crystal & symmetry & functional & result \\
\hline
Ba3Au2F4 & Cmmm & r2SCAN+rVV10 & calculated bandgap energy 0.00 eV \\
barium hafnium phosphide (BaHf$_{3}$P$_{4}$) & R$\bar{3}$m & r2SCAN meta-GGA & net spin moment 0.00 Bohr magnetons per atom \\